hexagonal MgRa2TeO6 in P63mc by G₀W₀@r2SCAN (with r2SCAN's spin-orbit coupling added) → minimum vertical band gap from one-shot GW with spin-orbit coupling 5.18 eV, computed offset of the smallest direct gap above the band gap in G0W0 with SOC 0.00 eV
rock-salt RbCl in Fm-3m by G₀W₀@r2SCAN (with r2SCAN's spin-orbit coupling added) → minimum vertical band gap from one-shot GW with spin-orbit coupling 8.28 eV, computed offset of the smallest direct gap above the band gap in G0W0 with SOC 0.00 eV
rhombohedral bismuth iodide by G₀W₀@r2SCAN (with r2SCAN's spin-orbit coupling added) → minimum vertical band gap from one-shot GW with spin-orbit coupling 2.41 eV, computed offset of the smallest direct gap above the band gap in G0W0 with SOC 0.06 eV
BaBiO2Cl in Cmcm by G₀W₀@r2SCAN (with r2SCAN's spin-orbit coupling added) → minimum vertical band gap from one-shot GW with spin-orbit coupling 4.76 eV, computed offset of the smallest direct gap above the band gap in G0W0 with SOC 0.03 eV
KAgF4 in I4/mcm by G₀W₀@r2SCAN (with r2SCAN's spin-orbit coupling added) → minimum vertical band gap from one-shot GW with spin-orbit coupling 6.02 eV, computed offset of the smallest direct gap above the band gap in G0W0 with SOC 0.10 eV
cubic Hg3S2F2 in I213 by G₀W₀@r2SCAN (with r2SCAN's spin-orbit coupling added) → minimum vertical band gap from one-shot GW with spin-orbit coupling 3.65 eV, computed offset of the smallest direct gap above the band gap in G0W0 with SOC 0.23 eV
rhombohedral BiRbS2 in R-3m by G₀W₀@r2SCAN (with r2SCAN's spin-orbit coupling added) → minimum vertical band gap from one-shot GW with spin-orbit coupling 2.09 eV, computed offset of the smallest direct gap above the band gap in G0W0 with SOC 0.36 eV
BaSiB2O6 in P21/c by G₀W₀@r2SCAN (with r2SCAN's spin-orbit coupling added) → minimum vertical band gap from one-shot GW with spin-orbit coupling 8.36 eV, computed offset of the smallest direct gap above the band gap in G0W0 with SOC 0.00 eV
triclinic CsS3 in P-1 by G₀W₀@r2SCAN (with r2SCAN's spin-orbit coupling added) → minimum vertical band gap from one-shot GW with spin-orbit coupling 3.41 eV, computed offset of the smallest direct gap above the band gap in G0W0 with SOC 0.20 eV
monoclinic GaRbSb2 in Cc by G₀W₀@r2SCAN (with r2SCAN's spin-orbit coupling added) → minimum vertical band gap from one-shot GW with spin-orbit coupling 1.85 eV, computed offset of the smallest direct gap above the band gap in G0W0 with SOC 0.08 eV
monoclinic lithium platinate in C2/m by G₀W₀@r2SCAN (with r2SCAN's spin-orbit coupling added) → minimum vertical band gap from one-shot GW with spin-orbit coupling 4.01 eV, computed offset of the smallest direct gap above the band gap in G0W0 with SOC 0.04 eV
rhombohedral Ba2MgB2O6 in R-3m by G₀W₀@r2SCAN (with r2SCAN's spin-orbit coupling added) → minimum vertical band gap from one-shot GW with spin-orbit coupling 7.67 eV, computed offset of the smallest direct gap above the band gap in G0W0 with SOC 0.00 eV